Simulation summary

With r²SCAN, we obtain for GdTiMoN4 [C2/m] an incompressibility of 205 GPa.